Calculated properties

Compound	Symmetry	Case	Theory	Result	measured
Ni2In3	C2/m	at 0.5 GPa	GGA-PBEsol	lattice constant a 5.586 Å; lattice constant b 3.027 Å; lattice constant c 10.47 Å; density 8.764 g/cm³; mean distance to the nearest neighbour 2.624 Å; mean distance from the Ni site to its 12 nearest neighbours 2.878 Å	-
zinc-blende InP	-	-	GGA-PBEsol	lattice constant a 5.869 Å; density 4.789 g/cm³; mean distance to the nearest neighbour 2.542 Å; shortest distance from P to its first shell of neighbours 2.542 Å; longest distance from P to its first shell of neighbours 2.542 Å	a = 5.867 Å (zincblende, 298 K), density 4.81 g/cm³
ordered TaS$_{0.5}$Se$_{1.5}$	#160	(0001) biaxial strain, ε = -3%	PBE+D3(BJ)	lattice constant a 6.588 Å; lattice constant c 18.80 Å; density 8.895 g/cm³; mean distance to the nearest neighbour 2.518 Å; shortest distance from S to its first shell of neighbours 2.446 Å; longest distance from S to its first shell of neighbours 2.448 Å	-
Cu2FeSSe2	P3m1	+2% uniaxial strain along [11-20]	GGA-PBEsol	lattice constant a 3.745 Å; lattice constant c 17.11 Å; density 5.871 g/cm³; mean distance to the nearest neighbour 2.287 Å; shortest distance from S to its first shell of neighbours 2.202 Å; longest distance from S to its first shell of neighbours 2.491 Å	-
barium strontium titanium oxide (BaSrTi$_{2}$O$_{6}$)	#6	at 6 GPa	GGA-PBE	lattice constant a 3.957 Å; lattice constant b 3.931 Å; lattice constant c 7.898 Å; density 5.633 g/cm³; mean distance to the nearest neighbour 2.069 Å; shortest distance from Ba to its first shell of neighbours 2.766 Å	-
FeSi-type CrSi	-	+0.5% [111] uniaxial strain	GGA-PBEsol	lattice constant a 4.551 Å; density 5.642 g/cm³; mean distance to the nearest neighbour 2.287 Å; shortest distance from Si to its first shell of neighbours 2.285 Å; longest distance from Si to its first shell of neighbours 2.820 Å; mean transverse strain -0.124 %	unstrained CrSi (B20 (FeSi type), P213): a = 4.62 Å; unstrained CrSi (cubic, P213): density 5.43 g/cm³ (theoretical density)
hexagonal tungsten bronze NaW$_{3}$O$_{9}$	#191	-	GGA-PBE	lattice constant a 7.454 Å; lattice constant c 3.845 Å; density 6.448 g/cm³; mean distance to the nearest neighbour 1.988 Å	-
A15 Nb$_{3}$Pt	#223	-	GGA-PBEsol	lattice constant a 5.127 Å; density 11.68 g/cm³; mean distance to the nearest neighbour 2.639 Å; shortest distance from Nb to its first shell of neighbours 2.563 Å; longest distance from Nb to its first shell of neighbours 3.139 Å	a = 5.153 Å, density 11.5 g/cm³
barium titanium tin oxide (Ba$_{2}$TiSnO$_{6}$)	#123	(001) biaxial strain, ε = -1%	r²SCAN	lattice constant a 4.033 Å; lattice constant c 8.170 Å; density 6.712 g/cm³; mean distance to the nearest neighbour 2.165 Å; shortest distance from Ti to its first shell of neighbours 1.969 Å; longest distance from Ti to its first shell of neighbours 2.017 Å	-
Ta	Im-3m	at 10 GPa	GGA-PBE	lattice constant a 3.264 Å; density 17.28 g/cm³; mean distance to the nearest neighbour 2.827 Å; shortest distance from Ta to its first shell of neighbours 2.827 Å; longest distance from Ta to its first shell of neighbours 2.827 Å; change in volume -4.578 %	Ta (Im-3m) at ambient pressure: density 16.6 g/cm³ (bulk); Ta (bcc, Im-3m) at ambient pressure: a = 3.303 Å (bulk)
magnesium titanium silicide (MgTi$_{11}$Si$_{8}$)	#83	-	GGA-PBE	lattice constant a 6.709 Å; lattice constant c 6.862 Å; density 4.170 g/cm³; mean distance to the nearest neighbour 2.510 Å	-
magnesium cadmium tin oxide (MgCdSn$_{2}$O$_{6}$)	#146	at 6 GPa	GGA-PBE	lattice constant a 5.401 Å; lattice constant c 14.31 Å; density 6.476 g/cm³; mean distance to the nearest neighbour 2.070 Å; shortest distance from O to its first shell of neighbours 2.047 Å; longest distance from O to its first shell of neighbours 2.200 Å	-